Simulation summary

crystal; case; method; remark; result
glassy InGaZnO4; "O atom (bonded to 3 Ga and 1 Zn; 2.93 Å from the defect) at an O vacancy (charge +2; the missing O was bonded to 1 In, 1 Ga and 2 Zn; nearest metals Ga at 2.0 Å, Zn at 2.1 Å, Zn at 2.2 Å, In at 2.4 Å and Ga at 3.5 Å)"; r2SCAN meta-GGA; "such values missed their lab check; a learned potential made the glass"; "¹⁷O QCC (C_Q) 3.42 MHz; quadrupolar asymmetry parameter ηQ 0.67"
amorphous oxide with a metal composition of In:Ga:Zn = 4:2:3; O atom (bonded to 1 In and 2 Zn at 1.90 to 1.98 Å), defect-free, quenched sample 2; LAK on r²SCAN geometries; "such values missed their lab check; a learned potential made the glass"; ¹⁷O QCC (C_Q) 4.44 MHz